CoAgAl2 (P4/mmm, No. 123), (001) biaxial strain, ε = -1% by PBEsol => magnetic moment 0.1 μB per atom
CoCu (Cmmm, No. 65), pressurized to 6 GPa by PBEsol => magnetic moment 0.8 μB per atom
CrPtTe4 (P2/m) by rev-vdW-DF2 => magnetic moment 0.5 μB per atom
LiMnAu2 (Fm-3m, No. 225), pressurized to 2 GPa by PBE => magnetic moment 1.0 μB per atom
MnBi2Te4 (R-3m), -4.5% uniaxial strain along [11-20] by PBE+D3(BJ) => magnetic moment 0.7 μB per atom
Co2Ni2Cu (R-3m, No. 166), +3% equibiaxial strain in (0001), other strain components zero by PBEsol => magnetic moment 0.9 μB per atom
BiFe2AlO6 (R3, No. 146), sheared by +1.2% between the [1-100] and [0001] axes by LDA => magnetic moment 0.0 μB per atom
Ba4FeNiO8 (Pc, No. 7) by HSEsol => magnetic moment 0.4 μB per atom